DFT results

| Crystal | Symmetry | Case | Method | Remark | Result |
|---|---|---|---|---|---|
| SnZrS3 | Pnma | Pb substituting for Zr, 1 in 8 | r2SCAN | - | unit cell dimension a 9.497 Å; b lattice parameter 3.769 Å; lattice constant c 14.04 Å; average of the 6 shortest interatomic distances from the doping site 2.681 Å; change in average atomic volume 0.567 % |
| Tl2Cu2GeTe4 | Fmm2 | - | r2SCAN | - | unit cell dimension a 11.68 Å; b lattice parameter 12.29 Å; lattice constant c 7.074 Å |
| alpha-MoTe2 | - | Li_Mo center, 1-in-8 replacement | r²SCAN+rVV10 | - | unit cell dimension a 3.565 Å; lattice constant c 14.26 Å; average of the 6 shortest interatomic distances from the doping site 2.829 Å; change in average atomic volume 1.849 % |
| monoclinic Cd2MgSTe2 | Cm | I_Te center (next to 2 Cd and 2 Mg), 1-in-12 replacement | r2SCAN | - | unit cell dimension a 14.70 Å; b lattice parameter 4.508 Å; lattice constant c 6.269 Å; average of the 4 shortest interatomic distances from the doping site 3.056 Å; change in average atomic volume 1.378 % |
| tetragonal MoNTa | P4/nmm | Zr_Ta center, 1-in-8 replacement | r2SCAN | - | unit cell dimension a 3.091 Å; lattice constant c 7.817 Å; average of the 5 shortest interatomic distances from the doping site 2.257 Å; change in average atomic volume 0.957 % |
| Si2GeSn | P3m1 | - | r2SCAN | - | unit cell dimension a 4.091 Å; lattice constant c 20.05 Å |
| trigonal AlGaIn6N8 | P3m1 | - | r2SCAN | - | unit cell dimension a 6.886 Å; lattice constant c 5.578 Å |
| trigonal Al9Cu4Ni2 | P-3m1 | Ag_Ni center, 1-in-6 replacement | r2SCAN | - | unit cell dimension a 4.110 Å; lattice constant c 14.77 Å; average of the 11 shortest interatomic distances from the doping site 2.650 Å; change in average atomic volume 1.611 % |
| enargite AsCu3S4 | - | Ga_Cu center (site 1 of 2), 1-in-12 replacement | r2SCAN | - | unit cell dimension a 7.395 Å; b lattice parameter 6.440 Å; lattice constant c 6.201 Å; average of the 4 shortest interatomic distances from the doping site 2.310 Å; change in average atomic volume 2.004 % |
| monoclinic B2MoNi | P21/m | - | r2SCAN | - | unit cell dimension a 3.688 Å; b lattice parameter 3.034 Å; lattice constant c 6.609 Å |
| Hf2S3 | - | (010) film, about 11 Å thick | PBEsol | - | unit cell dimension a 6.119 Å; b lattice parameter 6.220 Å; mean nearest-neighbor separation 2.468 Å; thickness d from the bottommost to the topmost atom 9.015 Å |
| rhombohedral GaInO4Zn | R3m | Co_Ga center, 1-in-4 replacement | r2SCAN | - | unit cell dimension a 3.318 Å; lattice constant c 25.54 Å; average of the 5 shortest interatomic distances from the doping site 1.916 Å; change in average atomic volume -0.399 % |
| paraguanajuatite (Bi2Se3) | - | Ta_Bi center, 1-in-14 replacement | r²SCAN+rVV10 | - | unit cell dimension a 4.148 Å; lattice constant c 28.94 Å; average of the 6 shortest interatomic distances from the doping site 2.643 Å; change in average atomic volume -1.351 % |
| alpha-GeTe | - | Pb_Ge center, 1-in-27 replacement | r2SCAN | - | unit cell dimension a 4.201 Å; change in average atomic volume 1.228 % |
| orthorhombic AlGaMn | Amm2 | Mo_Mn center, 1-in-12 replacement | r2SCAN | - | unit cell dimension a 4.329 Å; b lattice parameter 5.292 Å; lattice constant c 8.656 Å; average of the 10 shortest interatomic distances from the doping site 2.602 Å; change in average atomic volume 1.771 % |
| cubic Ba2O6RuSc | Fm-3m | La_Ba center, 1-in-6 replacement | PBEsol | not the ground state | unit cell dimension a 8.055 Å; average of the 12 shortest interatomic distances from the doping site 2.774 Å; change in average atomic volume -0.975 % |